DFT results

| Compound | Symmetry | Case | Method | Remark | Result | experiment |
|---|---|---|---|---|---|---|
| Mn2WO5 | P-1 | - | r2SCAN+U | - | cell volume per atom 13.1 Å³/atom | - |
| W₂Mn₂O₉ | #15 | - | r²SCAN | - | bulk modulus K 159 GPa | - |
| MoO | #2 | - | r²SCAN | - | largest local moment 0.54 μB; saturation magnetization 0.00 T; magnitude of the spin polarisation of the Fermi-level density of states 0.00 %; energy by which FM order is favored over the best competing order -23 meV per magnetic atom | - |
| TiCaN₂ | #59 | - | HSE | - | calculated band gap 1.84 eV | - |
| Cr₃NiO₆ | #7 | - | r2SCAN+U | - | largest local moment 2.34 μB; energy by which FM order is favored over the best competing order -12 meV per magnetic atom | - |
| Y₂Ge | #148 | - | r²SCAN | - | cell volume per atom 26.1 Å³/atom | - |
| Ba4CuInBi4 | I222 | - | r²SCAN | - | density 6.66 g/cm3; E_compound − E_competing phases 46 meV per atom; cohesive energy 3.23 eV per atom | - |
| Mo₂ScN₃ | #194 | along: 0 0 1 | r²SCAN | - | c-axis ideal tensile strength σ_ideal 46.9 GPa; ε at σ_max in tension 20 % | - |
| Sr3ZnTcO6 | R-3c | - | r²SCAN | - | bulk modulus K 117 GPa | - |
| MoFe₃O₆ | #8 | - | r2SCAN+U | - | density 5.12 g/cm3; E_compound − E_competing phases 46 meV per atom | - |
| Ti₂Co₃YN₄ | #12 | - | r²SCAN | - | density 6.26 g/cm3; E_compound − E_competing phases 116 meV per atom; cohesive energy 5.77 eV per atom; density of states at the Fermi energy 0.28 per eV per atom | - |
| Mn₄Ti₄N | #53 | - | r²SCAN | - | bulk modulus K 94 GPa | - |
| CaCo3Cu5 | P3m1 | - | r²SCAN | - | cell volume per atom 13.4 Å³/atom | - |
| GdAsO₃ | #194 | - | HSE | - | cell volume per atom 14.2 Å³/atom | - |
| MgAl2O4 | Pmn21 | (010) surface | r²SCAN | - | γ_surf 1.01 J/m^2 | MgAl2O4 (spinel, Fd-3m): mean surface energy = 1.8 J/m² (surface enthalpy, average over faces, derived indirectly, oxide melt solution calorimetry) |
| Hg₃MgO₄ | #12 | - | r2SCAN+rVV10 | - | enthalpy of formation -1.00 eV per atom | - |
| IrAuO₂ | #166 | (10-17) face | r²SCAN | may be polar | γ_surf 1.03 J/m^2 | - |
| MgPNS₂ | #132 | - | r2SCAN+rVV10 | - | enthalpy of formation -0.66 eV per atom | - |
| Si2Te3 | P6122 | - | rev-vdW-DF2 | - | density 4.50 g/cm3; E_compound − E_competing phases -13 meV per atom | Si2Te3 (hexagonal, P-31c): density = 4.53 g/cm³ (X-ray) |
| Na₂VO₉S₂ | #9 | - | r2SCAN+U+rVV10 | - | density 2.80 g/cm3; E_compound − E_competing phases 30 meV per atom | - |
| WTe₂ | #58 | - | r2SCAN+rVV10 | - | density 10.23 g/cm3; cohesive energy 4.33 eV per atom; density of states at the Fermi energy 0.321 per eV per atom | WTe2 (orthorhombic, Pmn21): density = 9.43 g/cm³ (298 K) |
| MnMoSi | #62 | - | r²SCAN | - | cell volume per atom 13.5 Å³/atom | - |
| orthorhombic Mo₃Gd₂O₁₂ | - | - | r²SCAN | - | enthalpy of formation -2.69 eV per atom | - |
| Zn₃Be₄CuP₅ | #44 | - | r²SCAN | - | density 3.83 g/cm3; E_compound − E_competing phases 42 meV per atom; cohesive energy 3.37 eV per atom | - |